DFT results

a single Zr adatom at a close-packed step of Ag(100) was studied in r²SCAN+rVV10 (remark: this method missed its lab check on metal adatoms; functionals disagree on its spin; one such structure, met by chance), where its free-atom-referenced adsorption energy once the atom has entered or restructured the surface equals -4.363 eV.
Zr single adatom on wurtzite-structure ZnO (10-10), no adsorbates was studied in r²SCAN+rVV10 (remark: this method missed its lab check on metal adatoms; a lower site may have been missed; one such structure, met by chance), where its free-atom-referenced adsorption energy once the atom has entered or restructured the surface equals -7.489 eV.
a single W adatom at a close-packed step of Al(100) was studied in r²SCAN+rVV10 (remark: this method missed its lab check on metal adatoms; probably depends on the cell's size; one such structure, met by chance), where its free-atom-referenced adsorption energy once the atom has entered or restructured the surface equals -6.874 eV.
Within GGA-PBEsol, a single Nb adatom at a triangular-microfacet step edge (B step) on the (111) face of Pt (remark: the same calculation in r2SCAN+rVV10 missed its lab check on metal adatoms; one such structure, met by chance) is found to have a free-atom-referenced adsorption energy once the atom has entered or restructured the surface of -9.330 eV.